First-principles data

Q: What does transition-state theory on r2SCAN+rVV10 give for the etch step PF3(g) → F (on 1 In) + PF2 (on 1 As) (PF3 breaking its P-F bond) on bare InAs(110) slab (computational cell spanning 1.57 nm² in the surface plane) (remark: not checked against measurements; the saddle may be that of another motion)?
A: The log10 of the rate of crossing the barrier in s⁻¹ (from the gas at 1 Torr, per free site, 25 °C) is -3.4, the log10 of the rate of crossing the barrier in s⁻¹ (from the gas at 1 Torr, per free site, 250 °C) is -1.3, the log10 of the rate of crossing the barrier in s⁻¹ (from the gas at 1 Torr, per free site, 600 °C) is 0.0, the log10 of the rate constant of crossing the barrier in s⁻¹ (from the adsorbed state, 25 °C) is 0.9, the log10 of the rate constant of crossing the barrier in s⁻¹ (from the adsorbed state, 250 °C) is 5.7 and the log10 of the rate constant of crossing the barrier in s⁻¹ (from the adsorbed state, 600 °C) is 8.2.

Q: What does DFT-PBEsol give for Ni at the coincidence-site interface joining Rh(111) to TiN(001) (one solute atom per 1.00 nm², with TiN strained 2.4% and -0.8% to fit a 16:11 surface-cell match at 4.3° rotation) (remark: the same calculation in r2SCAN missed its lab check; an idealized interface, with no sites tried inside the TiN)?
A: The Rice-Wang change in the work of separation per solute atom (negative if embrittling) (solute on the Rh fracture surface) is 0.12 eV.

Q: What does optB88-vdW//rev-vdW-DF2 give for Mo(N(CH$_3$)$_2$)4* → Mo(N(CH$_3$)$_2$)3* + N(CH$_3$)$_2$* on C-precovered Mo(321) (7.2 C nm⁻²) (1.67 nm² of surface per periodic cell) (remark: the same calculation in rev-vdW-DF2 missed its lab check on clean surfaces' barriers; the surface itself rearranges; an adsorbed state may be short-lived)?
A: The activation barrier from the adsorbed reactant is 0.13 eV.

Task: estimate the DD-r2SCAN result for the complex formed by a substitutional C dopant and a substitutional N dopant (CGe–NGe) in Ge (overall spin moment 1 μB when the defect charge is -2, 0 μB when it is -3) (remark: it has rearranged away from the named sites; one charge is never the lowest (negative U); depends on the cell's size).
Answer: mass-weighted displacement ΔQ between the charge states (-2/-3) 2.54 amu^½ Å and largest displacement of an atom between the charge states (-2/-3) 0.12 Å

Q: What does RPBE//rev-vdW-DF2 give for the reaction CHNH$_2$* → NH$_2$* + CH* on Al-terminated D0₂₃-ZrAl$_3$(110)?
A: The activation barrier from the adsorbed reactant is 0.71 eV.

Q: What does DFT-HSE06 give for Ti on Pb's site in rock-salt PbSe [Fm-3m] (remark: this charge state isn't settled)?
A: The distance from the Ti atom to its nearest neighbour, Se (charge +2) is 2.57 Å, the displacement of the Ti atom from the lattice site (charge +2) is 0.01 Å, the distance from the Ti atom to its nearest neighbour, Se (charge +1) is 2.62 Å and the displacement of the Ti atom from the lattice site (charge +1) is 0.00 Å.

Q: What does ωB97X-D3(BJ) give for the activated complex in the gas-phase protolytic reaction between MoO$_2$(OH)Br and H$_2$O that yields MoO$_2$(OH)$_2$ and HBr (along the singlet reaction coordinate)?
A: The H-Br distance (forming bond) is 1.62 Å and the H-Br Mayer bond order (forming bond) is 0.62.

Task: estimate the harmonic transition-state theory on r2SCAN+rVV10//rev-vdW-DF2 result for the reaction Al(CH3CH(CH2)CH3)2(EtCp)* → Al(CH3CH(CH2)CH3)2* + (EtCp)* on Al-terminated RuAl(100) (remark: the same calculation in rev-vdW-DF2 missed its lab check on barriers; an adsorbate's ring lies on the surface, and has nearly left its metal; no saddle, and the path may rise further).
Answer: log10 of the forward rate constant in s⁻¹ (200 °C) 11.1, log10 of the forward rate constant in s⁻¹ (300 °C) 11.3 and log10 of the forward rate constant in s⁻¹ (400 °C) 11.4

Q: What does r2SCAN+rVV10 give for O$_2$/diamond(111) with 1 ML of H atop the surface C atoms (molecularly adsorbed at 1.14 per nm²) (remark: the gap nearly closes, so it's sensitive to the cell and method)?
A: The shortest nonbonded distance from adsorbate O to surface H is 2.85 Å and the largest change in O-O bond length on adsorption is 0.003 Å.

Q: What does ωB97M-V//ωB97X-D3(BJ) give for the gas-phase abstraction Sc(Me-amd)Cp2 + H → Sc(CH3NC(CH2)NCH3)Cp2 + H2 (Me-amd: N,N'-dimethylacetamidinate) (remark: this method missed its lab check on activation energies)?
A: The activation enthalpy at 298 K (from separated reactants, doublet path) is 31.1 kJ/mol.

Q: What does PBE0-D3(BJ)/SMD//B3LYP-D4 give for the aqueous cleavage of the Si-Ge bond of SiH-Ge at a corner of a ten-atom cage cut from silicon and capped with H, as on a (111) face, with Si elsewhere (a cluster model of SiGe) by HF (associative pathway, 3 additional explicit waters, etchant concentration 1 mol/L) (remark: this method missed its lab check; rough, as its top isn't a saddle; ωB97M-V's barriers for Ge and SiGe are far above those from measured etch rates)?
A: The Gibbs energy barrier at 25 °C (largest rise from the reactants or any minimum reached first) is 119.8 kJ/mol and the log10 of the Eyring rate per bond in s⁻¹ (25 °C, 1 mol/L of etchant) is -8.2.

Task: estimate the rev-vdW-DF2 result for the reaction SiH3CH3* → SiH2CH3* + H* on Si-terminated PtSi(011) (axes b < a < c) precovered with 3.8 CH2CHCH2 per nm² (1.58 nm² cell) (remark: this method missed its lab check on clean surfaces' barriers).
Answer: activation barrier from the adsorbed reactant 0.90 eV, reverse activation barrier from the separately adsorbed products 1.30 eV, energy of the transition state relative to the gas-phase reactant 0.53 eV and energy of the transition state less that on the clean surface, both relative to the gas 0.48 eV

Q: What does r2SCAN ΔSCF give for an O atom (bonded to 3 Hf at 2.02 to 2.26 Å; 2.4 Å from the defect's centre; 4.5 Å into the monoclinic HfO2(010) from the electrode's outer plane) at an O vacancy (4.4 Å into the monoclinic HfO2(010) from the electrode's outer plane) in a stack of MIM structure with a monoclinic HfO$_2$(010) dielectric and TiN(001) electrodes (remark: atoms' shifts narrowly missed their lab check; one small model of the interface; the stack has a lower, rebuilt form; the shift's zero is unsure by a few tenths of an eV)?
A: The core-level O 1s binding-energy shift (relative to the mean line 3 to 5.5 Å from the metal in the monoclinic HfO2(010) without the defect) is -0.26 eV.

Task: estimate the r2SCAN ΔSCF on r2SCAN+rVV10 geometries result for a surface Hf atom (bonded to 6 O, and to Cl of the adsorbate; 3.2 Å below the adsorbate-free surface's top heavy atom; one of 2 alike) beside reacted WCl6 (split into Cl5W (on Hf and O) and Cl (on Hf)) on non-crystalline HfO$_2$ carrying 6.7 OH per nm² of surface (surface coverage 0.84 nm⁻²) (remark: its lab check passed, but had no case like this; one small patch, and a learned potential made the glass; other products may be lower; less sure for a transition metal in a compound).
Answer: core-level Hf 4f7/2 binding-energy shift (relative to the substrate's own line) 0.70 eV, initial-state part of the Hf 4f7/2 shift (relative to the substrate's own line) 0.72 eV and final-state (screening) part of the Hf 4f7/2 shift (relative to the substrate's own line) -0.02 eV

Task: estimate the optB88-vdW//rev-vdW-DF2 result for the reaction Cu(P(CH3)3)(Cp)* → Cu(P(CH3)3)* + (Cp)* on Al-terminated θ-CuAl2(001) precovered with 3.3 (Cp) per nm² (1.83 nm² cell) (remark: the same calculation in rev-vdW-DF2 missed its lab check on clean surfaces' barriers; the barrier may be far too high, as the path may not begin at the reactant's lowest pose; the surface itself rearranges; the layer rearranges into a higher form than its reference, and a lower one may exist; the search may have missed a lower arrangement of the layer; it binds differently on the clean surface).
Answer: energy of the transition state less that on the clean surface, both relative to the gas 1.28 eV

Q: What does DFT-r2SCAN give for a Ga-vacancy complex (GaSi–VSi) in Si (lowest-energy configuration for each charge state)?
A: The transition level above valence band (+1/0) is 0.12 eV, the pressure coefficient of the transition level's height above the valence band (+1/0) is -21 meV/GPa and the pressure coefficient of the transition level's depth below the conduction band (+1/0) is 3 meV/GPa.